Calculated properties

formula, symmetry, system, functional, remark, result
clean (0001) surface of ruthenium, -, "band of the symmetric W-C stretch of C bonded to O and W (one mode per cell) at the reacting site before the step W(CO)5* → W(CO)4* + CO* (earlier: W(CO)6 dissociates at its bond to CO), 1.0 nm² cell", PBEsol, such values missed their lab check in r2SCAN+rVV10, ω_harm 445 cm⁻¹
m-ZrO2, -, "germanium at the zirconium position paired with lanthanum at the zirconium position (Ge_Zr–La_Zr), in its lowest form at each charge", HSE06, not checked against measurements, "lowest principal value of the force dipole tensor at defect charge q = -1, Fermi level at the top of the valence band (positive when it dilates the crystal) 0.2 eV; second-largest principal value of the elastic dipole tensor Pij at q = -1 with the Fermi level at the valence band edge (positive sign for expansion) 9.4 eV; largest principal value of the elastic dipole tensor in charge state -1 with the Fermi level at the VBM (positive for lattice expansion) 21.8 eV"
amorphous InGaZnO4, -, "O atom (neighbours Ga at 1.87 Å (which has 4 O), Zn at 1.95 Å (4 O), Zn at 2.24 Å (5 O), In at 2.26 Å (6 O); 2.58 Å from the defect) at an O vacancy (charge +2; the missing O was bonded to 1 In, 1 Ga and 2 Zn; nearest metals Zn at 2.2 Å, Zn at 2.4 Å, Ga at 2.5 Å, In at 2.6 Å and Ga at 3.5 Å)", r2SCAN with a full core hole, such values missed their lab check; a learned potential made the glass, "O K-edge XANES onset shift (same atom, with defect minus without) -0.28 eV; change in oxygen K-edge X-ray absorption centroid energy from that of the same atom without the defect -0.08 eV"
"Y/W co-substituted Pca2₁ Hf0.5Zr0.5O2 (Y on 6.25% of cation sites, W on 3.12% of cation sites)", -, "stress-free, one quasi-random Zr15Hf14Y2WO64 cell", r2SCAN+rVV10, not checked against measurements, ε∞ (mean) 4.92
MoN, Pnma, "Zn migration by the vacancy mechanism, on Mo's site, paired with a vacancy of Mo, axes b < c < a", PBEsol on r2SCAN geometries, "not checked against measurements; the perfect host can distort, which makes this less sure; a structure wasn't relaxed in its final electronic state; activation energies built on it missed their lab check", "activation energy for migration in the [010] direction 3.35 eV; upper-bound migration barrier for diffusion in the (100) plane 3.42 eV; upper bound on the barrier to 3D long-range migration, Em 3.75 eV; energy of the highest solute–vacancy exchange transition state above the lowest-energy solute–vacancy pair 0.26 eV"
non-crystalline In–Ga–Zn oxide with [In]:[Ga]:[Zn] = 1:2:1, -, "Zn atom (bonded to 4 O; 2.76 Å from the defect) at an O vacancy holding one H (charge +1; as H on metal; the missing O was bonded to 1 In and 2 Ga; nearest metals Ga at 1.9 Å, In at 2.1 Å, Ga at 2.4 Å, Zn at 2.8 Å and In at 3.6 Å)", r2SCAN, "not checked against measurements; a learned potential made the glass; without the cell's charged background, about 0.2 eV higher per unit of positive charge; with the core hole its sign may differ", "initial-state Zn 1s core-level binding energy shift relative to the Zn average in the defect-free film 0.11 eV; Zn 1s binding energy shift in the initial-state approximation, relative to the same atom without the defect 0.33 eV"
vapor-phase ligand metathesis of ReF6 with AlI3 giving ReF5I and AlFI2, -, -, CCSD(T)//ωB97X-D3(BJ), not checked against measurements; strong spin-orbit coupling is left out, 298 K reaction enthalpy -37.8 kJ/mol
excess nitrogen atom in a-Mo2C, -, "in one cell, at the highest saddle of the easiest endless path, with nearby atoms Mo 1.92, Mo 1.99, Mo 2.08, Mo 2.15 Å away, without zero-point energy", RPBE on rescaled r2SCAN geometries, "not checked against measurements; a cell of the glass isn't fully settled; the settled glass's own saddles weren't calculated, which makes the barrier unsure; for H in metallic glasses such barriers are mostly above the measured ones; a learned potential made the glass", per-atom permeation barrier relative to gaseous N2 1.59 eV; diffusion activation energy 2.48 eV
amorphous In-Ga-Zn oxide (In:Ga:Zn = 10:1:1), -, "O atom (bonded to 4 In; 3.48 Å from the defect) at interstitial H (charge +1; as a hydroxyl; nearest metals In at 2.7 Å, In at 2.7 Å, In at 2.7 Å, In at 3.2 Å and In at 3.2 Å)", r2SCAN, "not checked against measurements; a learned potential made the glass; the structure isn't a minimum in HSE06; without the cell's charged background, about 0.2 eV higher per unit of positive charge; with the core hole its sign may differ", "initial-state O 1s core-level binding energy shift relative to the O average in the defect-free film 0.23 eV; O 1s binding energy shift in the initial-state approximation, relative to the same atom without the defect 0.13 eV"
In at the Σ19 (116)[1-10] symmetric tilt grain boundary in bcc Mo, -, one solute atom per 0.61 nm², r2SCAN, not checked against measurements, "solute energy at the fracture surface, left in place after cleavage, relative to substitutional solution in bulk Mo (negative = segregates) -2.28 eV"
reaction Ni(EtCp)2* → Ni(cyclo[C(CHCH3)CHCHCHCH])(EtCp)* + H* on Ni/Si-terminated NiSi(111) precovered with 5.2 Cl per nm², -, 1.54 nm² cell, harmonic transition-state theory on RPBE//rev-vdW-DF2, "the layer rearranges into a higher form than its reference, and a lower one may exist; the search may have missed a lower arrangement of the layer; may be too fast, as any rise to the separated fragments isn't counted; the reactant is unbound in this method, so this means little", "log10(k1/s⁻¹), forward step, T = 200 °C 5.5; log10(k1/s⁻¹), forward step, T = 300 °C 6.9; log10(k1/s⁻¹), forward step, T = 400 °C 7.9"
single-layer CuScP2Se6 with the CuInP2S6 structure, -, "relaxed from a polar start, dipole pointing up", LDA, not checked against measurements; it has no polar well, valence band edge Ev relative to the vacuum above the top surface -5.355 eV; conduction band edge with respect to the vacuum level above the slab -4.674 eV
dissociation of adsorbed CH2NH2 into adsorbed CH2 and NH2 on the Al-terminated NiAl(100) surface, -, -, optB88-vdW//rev-vdW-DF2, not checked against measurements, reaction energy with each species adsorbed separately -1.30 eV
second intermediate (Int2) for OH⁻ attack on Si(GeH3)(OH)F-GeH3 (a cluster representing SiGe) leading to Si–Ge bond rupture in water, -, "3 further explicit waters, etchant at 1 mol/L, associative path; at this point: with the bond broken and a new group on the center", ωB97M-V/SMD//B3LYP-D4, -, charge of the central Si in Knizia's intrinsic atomic orbital scheme 1.61 e; q_IAO(leaving Ge) -0.36 e
the reaction CH3CH(CH3)NCHCH3* → CH3CH(CH3)NCCH3* + H* on Al/Cu-terminated η2-CuAl(001) (axes b < c < a), -, -, rev-vdW-DF2, this method missed its lab check, activation barrier relative to the adsorbed reactant 0.44 eV; TS energy vs. gas-phase reactant -1.31 eV
Ca-doped wurtzite ZnO with Ca on 25% of cation sites, -, "(0001) film at +3% biaxial strain, one quasi-random Zn36Ca12O48 cell, lowest unconstrained path found for polarization reversal in 48 formula units", HSE06 on r2SCAN+rVV10 geometries, not checked against measurements, ferroelectric switching barrier 31.6 meV per formula unit
GaAs, -, "titanium at an interstitial site (Ti_i), charge +2, spin 1, about C3v symmetry, nucleus: As with 4 Ga at 2.48 to 2.52 Å and 1 Ti at 2.87 Å, 2.87 Å from the atom with the most spin, mean of 3 alike", r2SCAN on HSE06 geometries, the isotropic part lacks core polarization; in a test radical the isotropic part was over 25% off the all-electron value, isotropic part of the ⁷⁵As hyperfine interaction 13.4 MHz; axial component T of the As-75 hyperfine tensor (A∥ = a_iso + 2T) 12.0 MHz
α-cristobalite SiO2(101) with 2.4 OSiMe3 and 2.4 OH per nm², -, "C atom (in a molecule with no bond to the surface; bonded to 3 C) of intact adsorbed benzaldehyde, coverage 0.61 per nm²", HSE06 ΔSCF on r2SCAN+rVV10 geometries, "not checked against measurements; one of several forms of this termination; at best metastable, as a reacted form is lower", core-level C 1s binding-energy shift (relative to C bonded to 3 C in gaseous benzaldehyde) -0.58 eV
H at an interstitial site in amorphous Sn-Zn oxide (Sn:Zn = 2:1 at. ratio), -, mean over sites, HISS, "a learned potential made the glass; not checked against measurements; some of its traps are shallow in r2SCAN, and may ionise in a larger cell", "charge-state transition level (+1/−1) under the CBM -0.39 eV; (+1/-1) charge transition level below the conduction band minimum, after any downhill hop in each charge state -0.45 eV"
amorphous Ga-Zn oxide (Ga:Zn = 1:1), -, "Ga atom (with a share of the trapped electrons; neighbours O at 1.85, 1.88 and 2.09 Å; nearest metal Ga at 2.52 Å; 1.67 Å from the defect) at an O vacancy holding one H (charge -1; as H on metal; the missing O was bonded to 2 Ga and 1 Zn; nearest metals Ga at 1.2 Å, Ga at 1.7 Å, Zn at 2.7 Å, Ga at 3.5 Å and Zn at 3.6 Å)", LAK ΔSCF on r2SCAN geometries, "not checked against measurements; a learned potential made the glass; metals trap two of the electrons; without the cell's charged background, about 0.2 eV higher per unit of positive charge", Ga 2p core-level binding energy shift relative to the Ga average in the defect-free film 0.06 eV
NH2/NH-terminated β-Si3N4(10-10) with 4.5 NH2 nm⁻² and 4.5 NH nm⁻², -, "C atom (bonded to 3 H and N; one of 8 alike) of intact adsorbed Hf(NMe2)4, coverage 0.76 per nm²", HSE06 ΔSCF on r2SCAN+rVV10 geometries, not checked against measurements, "core-level shift of C 1s, referenced to C bonded to 3 H and N in isolated Hf(NMe2)4, mean of 8 such atoms -1.96 eV"
the third transition state in the aqueous cleavage of the Si-O bond of Si(OH)3-OGa(OH)2(H2O) (a cluster model of a silicate of Ga) by acid hydrolysis with H3O⁺, -, "3 further explicit waters, etchant at 1 mol/L, associative path; at this point: Si-O breaks", B3LYP-D4/C-PCM, -, absolute value of the imaginary frequency 112 cm⁻¹
"hydroxylated monoclinic HfO2(-111), with 2.3 terminal OH and 2.3 bridging OH per nm²", -, "reaction O-H* + O-GaMe2* → (O)2GaMe* + CH4 (later ligand exchange; following O-H* + GaMe3 → O-GaMe2* + CH4; the grafted Ga is bonded to one O and one OH of the surface), 1.31 nm² cell", r2SCAN+rVV10, -, energy of the slab's highest occupied state with respect to vacuum prior to reaction -6.58 eV; pre-reaction slab LUMO (vs. vacuum) -2.08 eV; change in outward dipole moment per cell from the initial surface to the transition state 0.13 e Å
a shorted capacitor of polar (Pca21) ZrO2 (001) between W(110) electrodes, -, "8 cation planes thick, bcc W strained to fit the film, abrupt single-domain model, polarization counted from cubic fluorite, with 1/2 F added for each outermost cation at its top interface, at the top electrode", PBEsol with a finer k-mesh on r2SCAN+rVV10 geometries, the same calculation in r2SCAN+rVV10 missed its lab check; includes any change in the interface's bonding, ΔφBn on switching P from pointing toward the electrode to pointing away from it -0.42 eV